DFT results

Compound, Space group, System, Method, Result
AuLa2LiO2Se2, P-4m2, -, r²SCAN+D3(BJ)-ATM, mean electron effective mass 0.30 m_e
AlPtRuMn, F-43m, -, r²SCAN, lowest optical phonon at the zone centre (negative if imaginary) 173.9 cm⁻¹
PdSe2I6, P-1, at 4 GPa, rVV10, calculated smallest direct gap 0.373 eV
TiFeNiAl, F-43m, +3% biaxial strain in the (001) plane, GGA-PBEsol, lowest optical phonon at the zone centre (negative if imaginary) 199.2 cm⁻¹
PbCs2Cl4Br2, I4/mmm, -, r²SCAN, mean electron effective mass 0.44 m_e
Hf3SrBa2O9, P-3m1, -, MACE-MPA-0 (machine-learned potential), bulk modulus 161 GPa
calcium peroxide, Cmcm, -, HSE, calculated band gap 4.47 eV
TaNa3Se4, I-42m, -, DSH, calculated band gap 4.27 eV